DFT results

DFT (r2SCAN) gives cubic Cs2KMgF6 (Fm-3m) a mean Bader charge on cesium atoms of 0.92 e, a mean Bader charge on potassium atoms of 0.88 e, a mean Bader charge on magnesium atoms of 1.79 e and a mean Bader charge on fluorine atoms of -0.75 e.

DFT (r2SCAN) gives rhombohedral Li5H4F (R-3m) a mean Bader charge on lithium atoms of 0.88 e, a mean Bader charge on hydrogen atoms of -0.87 e and a mean Bader charge on fluorine atoms of -0.94 e.

DFT (r2SCAN) gives V12Sn3Si (Pmmm) a mean Bader charge on vanadium atoms of 0.43 e, a mean Bader charge on tin atoms of -1.25 e and a mean Bader charge on silicon atoms of -1.39 e.

r2SCAN+rVV10 predicts that AgAu2SiTe4 (I-42m) has a mean Bader charge on silver atoms of 0.14 e, a mean Bader charge on gold atoms of -0.25 e, a mean Bader charge on silicon atoms of 0.76 e and a mean Bader charge on tellurium atoms of -0.10 e.

DFT (r2SCAN) predicts that tetragonal Ti4FeGe3 (I4/mcm) has a mean Bader charge on titanium atoms of 1.13 e, a mean Bader charge on iron atoms of 0.05 e and a mean Bader charge on germanium atoms of -1.52 e.

DFT (r2SCAN) gives monoclinic MgRh2Ge2 (P21/m) a mean Bader charge on magnesium atoms of 1.62 e, a mean Bader charge on rhodium atoms of -0.97 e and a mean Bader charge on germanium atoms of 0.16 e.

DFT (r2SCAN) predicts that tetragonal Ti2NiIr2AgAl2 (P-4m2) has a mean Bader charge on titanium atoms of 1.51 e, a mean Bader charge on nickel atoms of -0.61 e, a mean Bader charge on iridium atoms of -2.69 e, a mean Bader charge on silver atoms of -0.74 e and a mean Bader charge on aluminum atoms of 1.86 e.

DFT (r2SCAN) gives Tutton salt Rb2Zn(SO4)2·6H2O a mean Bader charge on rubidium atoms of 0.91 e, a mean Bader charge on zinc atoms of 1.45 e, a mean Bader charge on hydrogen atoms of 0.64 e, a mean Bader charge on sulfur atoms of 4.06 e and a mean Bader charge on oxygen atoms of -1.36 e.

DFT (r2SCAN) predicts that orthorhombic SrPdO2 (Cmcm) has a mean Bader charge on strontium atoms of 1.62 e, a mean Bader charge on palladium atoms of 0.66 e and a mean Bader charge on oxygen atoms of -1.14 e.

DFT (r2SCAN) gives orthorhombic NH4Li2Be2F7 (Pnma) a mean Bader charge on lithium atoms of 0.91 e, a mean Bader charge on beryllium atoms of 1.78 e, a mean Bader charge on nitrogen atoms of -1.13 e, a mean Bader charge on hydrogen atoms of 0.51 e and a mean Bader charge on fluorine atoms of -0.90 e.

DFT (r2SCAN) gives monoclinic Ti6FeNi5 (P2/m) a mean Bader charge on titanium atoms of 1.29 e, a mean Bader charge on iron atoms of -1.17 e and a mean Bader charge on nickel atoms of -1.32 e.

r2SCAN+U+rVV10 gives orthorhombic Cu2CoBr6 (Ibam) a mean Bader charge on copper atoms of 0.77 e, a mean Bader charge on cobalt atoms of 1.11 e and a mean Bader charge on bromine atoms of -0.44 e.

r2SCAN+U gives Na2LiUBr6 (P21/c) a mean Bader charge on sodium atoms of 0.89 e, a mean Bader charge on lithium atoms of 0.92 e, a mean Bader charge on uranium atoms of 2.02 e and a mean Bader charge on bromine atoms of -0.79 e.

r2SCAN+rVV10 predicts that triclinic C3H14FGe2InN2O7 (P-1) has a mean Bader charge on nitrogen atoms of -1.18 e, a mean Bader charge on hydrogen atoms of 0.32 e, a mean Bader charge on indium atoms of 1.97 e, a mean Bader charge on germanium atoms of 2.50 e, a mean Bader charge on carbon atoms of 0.21 e and a mean Bader charge on oxygen atoms of -1.28 e.

DFT (r2SCAN) gives CaMg6Zn2 (P4/mmm) a mean Bader charge on calcium atoms of 1.39 e, a mean Bader charge on magnesium atoms of 0.49 e and a mean Bader charge on zinc atoms of -2.16 e.

DFT (r2SCAN) predicts that orthorhombic CeRhSi2 (Cmcm) has a mean Bader charge on cerium atoms of 1.54 e, a mean Bader charge on rhodium atoms of -1.45 e and a mean Bader charge on silicon atoms of -0.04 e.

DFT (r2SCAN) gives Co3Te4 (C2/m) a mean Bader charge on cobalt atoms of 0.23 e and a mean Bader charge on tellurium atoms of -0.17 e.

DFT (r2SCAN) gives Ca6Tc2N6H (R-3) a mean Bader charge on calcium atoms of 1.44 e, a mean Bader charge on technetium atoms of 1.03 e, a mean Bader charge on nitrogen atoms of -1.65 e and a mean Bader charge on hydrogen atoms of -0.80 e.

DFT (r2SCAN) gives tetragonal CaRuAsF (P4/nmm) a mean Bader charge on calcium atoms of 1.60 e, a mean Bader charge on ruthenium atoms of -0.24 e, a mean Bader charge on arsenic atoms of -0.49 e and a mean Bader charge on fluorine atoms of -0.87 e.

r2SCAN+rVV10 predicts that tetragonal Fr2RbTaPo4 (I-42m) has a mean Bader charge on francium atoms of 0.75 e, a mean Bader charge on rubidium atoms of 0.79 e, a mean Bader charge on tantalum atoms of 1.31 e and a mean Bader charge on polonium atoms of -0.90 e.

DFT (r2SCAN) predicts that trigonal MgPtNpO6 (P-31c) has a mean Bader charge on magnesium atoms of 1.78 e, a mean Bader charge on platinum atoms of 1.61 e, a mean Bader charge on neptunium atoms of 2.77 e and a mean Bader charge on oxygen atoms of -1.03 e.

r2SCAN+U+rVV10 predicts that NaCuNpCl6 (P-31c) has a mean Bader charge on sodium atoms of 0.89 e, a mean Bader charge on copper atoms of 0.70 e, a mean Bader charge on neptunium atoms of 2.33 e and a mean Bader charge on chlorine atoms of -0.65 e.

DFT (r2SCAN) predicts that tetragonal TiNbFe2 (P4/mmm) has a mean Bader charge on titanium atoms of 1.23 e, a mean Bader charge on niobium atoms of 0.78 e and a mean Bader charge on iron atoms of -1.00 e.

r2SCAN+rVV10 predicts that triclinic C16H28Cl2F6P2Pd (P-1) has a mean Bader charge on palladium atoms of 0.36 e, a mean Bader charge on carbon atoms of 0.03 e, a mean Bader charge on phosphorus atoms of 1.78 e, a mean Bader charge on hydrogen atoms of 0.03 e, a mean Bader charge on chlorine atoms of -0.55 e and a mean Bader charge on fluorine atoms of -0.67 e.

r2SCAN+U predicts that trigonal Tl6PuBr8 (P-31m) has a mean Bader charge on thallium atoms of 0.67 e, a mean Bader charge on plutonium atoms of 1.54 e and a mean Bader charge on bromine atoms of -0.70 e.

DFT (r2SCAN) gives SrCu2Ge2 (P4/nmm) a mean Bader charge on strontium atoms of 1.37 e, a mean Bader charge on copper atoms of -0.24 e and a mean Bader charge on germanium atoms of -0.45 e.

DFT (r2SCAN) predicts that tetragonal AgAu4 (I4/m) has a mean Bader charge on silver atoms of 0.30 e and a mean Bader charge on gold atoms of -0.08 e.

DFT (r2SCAN) predicts that trigonal SrMgAu2Si2 (P-3m1) has a mean Bader charge on strontium atoms of 1.41 e, a mean Bader charge on magnesium atoms of 1.65 e, a mean Bader charge on gold atoms of -1.46 e and a mean Bader charge on silicon atoms of -0.08 e.

r2SCAN+U gives monoclinic EuV(PO4)2 (C2/m) a mean Bader charge on europium atoms of 2.06 e, a mean Bader charge on vanadium atoms of 2.18 e, a mean Bader charge on phosphorus atoms of 3.89 e and a mean Bader charge on oxygen atoms of -1.50 e.

DFT (r2SCAN) predicts that YNiP2 (I-4m2) has a mean Bader charge on yttrium atoms of 1.77 e, a mean Bader charge on nickel atoms of -0.16 e and a mean Bader charge on phosphorus atoms of -0.81 e.

DFT (r2SCAN) gives tetragonal UOs4B4 (I41/acd) a mean Bader charge on uranium atoms of 1.75 e, a mean Bader charge on osmium atoms of -0.26 e and a mean Bader charge on boron atoms of -0.17 e.

DFT (r2SCAN) gives orthorhombic KYTiO4 (Pbcm) a mean Bader charge on potassium atoms of 0.84 e, a mean Bader charge on yttrium atoms of 2.22 e, a mean Bader charge on titanium atoms of 2.28 e and a mean Bader charge on oxygen atoms of -1.33 e.